Calculated properties

## the gas-phase reaction CuCl(C2Me2) → CuCl + butyne, C2Me2: 2-butyne, butyne: 2-butyne
a collision-limit estimate on ωB97M(2)//PBE0-D3(BJ) results
remark: not checked against measurements
log10 of an upper bound on the high-pressure rate constant in s⁻¹ at 200 °C: -4.0
log10 of an upper bound on the high-pressure rate constant in s⁻¹ at 300 °C: -0.3
log10 of an upper bound on the high-pressure rate constant in s⁻¹ at 400 °C: 2.2

## bare Mo(110), full inhibitor layer of butanoic acid (bound by nPrCOOH → C4H7O* + O* + ½ H2), 1.54 nm² cell, 3.9 molecules per nm²
r²SCAN+rVV10 results
remark: this method missed its lab check on layers' densities and losses; the first product reacted further
reaction energy per molecule, averaged over the layer: -3.62 eV
ΔEr of re-attaching the weakest-held molecule: -2.83 eV

## SiH3OC(CH3)(CHC(CH3)(O))(ads) on Cu(111)
rev-vdW-DF2 results
remark: a lower, chelated state may have been missed; some starts fell apart, so it may be short-lived
zero-point energy change on adsorption (ΔZPE): -0.09 eV
Bader charge on the adsorbate (net): -0.21 e
ΔΦ (after minus before adsorption) at one adsorbate per 0.9 nm²: -0.95 eV
highest-frequency harmonic mode of the adsorbate: 3076 cm-1

## splitting of the Ge–Ge bond of the SiGe model cluster GeH(SiH3)2-GeH3 in water with HF2⁻ as the etching species, direct mechanism with no adduct intermediate, 3 additional explicit waters, etchant concentration 1 mol/L
LC-ωPBE-D3(BJ)/SMD//B3LYP-D4 results
remark: this method missed its lab check; ωB97M-V's barriers for Ge and SiGe are far above those from measured etch rates
Gibbs free energy barrier at 25 °C (largest rise from the reactants or any preceding minimum): 183.3 kJ mol⁻¹
log₁₀(k_TST/s⁻¹) per bond (25 °C, [etchant] = 1 M): -19.3

## α-quartz SiO2 (space group P3_221), Mg_i, most stable configuration on the diffusion path
HSE06 results
remark: not checked against measurements
lowest eigenvalue of the elastic dipole tensor in charge state +2, with the Fermi level at the VBM (positive for lattice expansion): -3.7 eV
intermediate principal value of the elastic dipole tensor (positive = expansive) for charge state +2, Fermi level at the VBM: -1.3 eV
largest principal value of the elastic dipole tensor in charge state +2 with the Fermi level at the VBM (positive for lattice expansion): 3.6 eV

## the reaction Ru(EtCp)2* → Ru(EtCp)* + (EtCp)* on Ru(10-15) precovered with 1.2 (EtCp) per nm², 1.69 nm² cell
rev-vdW-DF2 results
remark: this method missed its lab check on clean surfaces' barriers; an adsorbed state may be short-lived
forward barrier Ea,fwd, referenced to the adsorbed reactant: 0.03 eV

## amorphous indium zinc oxide with an atomic In:Zn ratio of 1:5, H on metal at an O vacancy holding one H (charge +1)
HSE06 on r²SCAN geometries results
remark: such values missed their lab check, which had only other elements; a learned potential made the glass; some sites include a lasting rearrangement of the glass
absolute ²H quadrupole coupling constant C_Q, averaged over 6 sites: 0.053 MHz
²H C_Q magnitude (min. of 6 sites): 0.045 MHz
maximum magnitude of the ²H quadrupolar coupling constant C_Q over 6 sites: 0.062 MHz
standard deviation (1σ) of the magnitude of the ²H quadrupolar coupling constant C_Q over 6 sites: 0.007 MHz

## rutile cell of 8 TiO2 formula units with 1 Ti replaced with Mg and 1 O atom removed, most stable structure found, monoclinic Cm, (110) film epitaxially constrained to IrO2
r²SCAN+rVV10 results
remark: not checked against measurements; for one orientation of the dopants
O contribution to the valence band maximum: 0.99
Ti contribution to the conduction band minimum: 0.92
O contribution to the conduction band minimum: 0.08

## amorphous Al2O3 with 7.2 OH per nm², reaction O-H* + Mo(NtBu)2(NMe2)2 → O-Mo(NtBu)2(NMe2)* + HNMe2 (Mo(NtBu)2(NMe2)2 = bis(tert-butylimido)bis(dimethylamido)molybdenum) at a full inhibitor layer of ethanol (bound by EtOH + OH* → C2H5O* + H2O; 5.4 per nm²), 1.11 nm² cell
r²SCAN+rVV10 results
remark: not checked against measurements; a surface atom is drawn up, over an unknown barrier; one patch of a glass that a learned potential made; the separated products may be too high; the slab has a lower form
reaction energy from the separated reactants to the separated products: 1.22 eV

## AsH2⁻ formation through loss of neutral NCO in DEA to gaseous AsH2(NCO)
ωB97M-V//ωB97X-D3(BJ) results
remark: not checked against measurements
0 K thermochemical limit for the reaction: 1.95 eV

## third transition state in the aqueous cleavage of the Si-Si bond of SiH2(OH)-Si(SiH3)3 (a cluster model of silicon) by HF, 3 further explicit waters, etchant at 1 mol/L, associative path; at this point: H transfer
ωB97M-V/SMD//B3LYP-D4 results
IAO partial charge of the central Si: 1.45 e
IAO-derived partial atomic charge on the Si being displaced: -0.44 e

## β-AgMgSb (space group P4/nmm), r2SCAN-relaxed structure
HSE06 + Boltzmann transport with a constant mean free path results
remark: the same calculation in r2SCAN missed its lab check
295 K ordinary Hall coeff. (low field, B along a, − for electrons, + for holes): 13.4 ×10⁻¹⁰ m³/C
low-field ordinary Hall coefficient RH at 295 K for B ∥ c: 5.42 ×10⁻¹⁰ m³/C
ordinary RH at 295 K (low-field limit, directional average, negative if electron-like): 10.8 ×10⁻¹⁰ m³/C